DFT results

Task: estimate the LDA result for Na2YScS4 in P-3m1, trigonal (remark: doubtful: it includes the strain energy of another functional's geometry).
Answer: heat of formation -1.9 eV per atom

Q: What does r2SCAN+SOC give for LaV2Si2C in P4/mmm, tetragonal?
A: The heat of formation is -0.7 eV per atom.

Q: What does PET-OMAD-S (machine-learned potential) give for ordered Mg0.5Cd0.5O in R-3m, rhombohedral (+2.4% (0001) biaxial strain, out-of-plane dimension fixed)?
A: The E(ε) − E(0) is 12.53 meV per atom and the direction-averaged in-plane stress σ_ip (positive for tension) is 7.066 GPa.

Task: estimate the BEEF-vdW result for Ga2NP in Cm, monoclinic.
Answer: atomic volume 16 Å^3/atom